{"compound": "NaSr2LaTi4O12", "space_group": "P-42m", "method": "r2SCAN with the gap of HSE06, with independent particles", "maximum principal long-wavelength index of refraction": 2.25, "single-oscillator energy E_0 [eV]": 7.2}
{"compound": "AcAsO", "space_group": "P2221, orthorhombic", "method": "r2SCAN meta-GGA", "net magnetization [μ_B/atom]": 0.00}
{"compound": "Sn6SiO8", "space_group": "F-43m", "method": "r2SCANh", "electronic contribution to the dielectric constant": 4.77, "frequency of the lowest Γ-point optical mode [1/cm]": -97, "highest Γ-point phonon frequency including LO–TO splitting [1/cm]": 871}
{"compound": "(116) HfCo2Si2 surface", "space_group": "I4/mmm, tetragonal", "system": "no spin", "method": "r2SCAN meta-GGA", "E_vac − E_F [eV]": 4.40}
{"compound": "In4Se3S", "space_group": "P63mc, hexagonal", "method": "r2SCAN+rVV10", "E_f [eV/atom]": -0.66}
{"compound": "RbInW2O8", "space_group": "P-3m1, trigonal", "method": "Meep, on r2SCAN with the gap of HSE06", "WGP ER (λ = 365 nm) [dB]": 0.0, "pass-axis transmittance of the wire grid at 365 nm [%]": 96}
{"compound": "(10-10) AlTi3N2 MAX phase surface", "method": "r2SCAN meta-GGA", "E_vac − E_F [eV]": 3.65}
{"compound": "ZnAlBS4", "space_group": "I-4, tetragonal", "method": "r2SCAN+rVV10", "phononic thermal conductivity κ_ph parallel to the crystallographic a axis at 300 K from the BTE at the r2SCAN level [W/(m K)]": 13.35, "lattice contribution to the thermal conductivity along b at 300 K (Boltzmann transport, r2SCAN meta-GGA) [W/(m K)]": 13.35, "r2SCAN BTE lattice thermal conductivity along c at 300 K [W/(m K)]": 16.77, "mean free path above which phonons carry half of the heat at 300 K (Boltzmann transport, r²SCAN) [nm]": 195.5, "isotopically pure average lattice thermal conductivity at 300 K (r2SCAN, BTE) [W/(m K)]": 14.86, "fractional four-phonon contribution to the inverse lifetime of heat-carrying phonons at 300 K from Boltzmann transport theory at the r2SCAN level [%]": 4.7}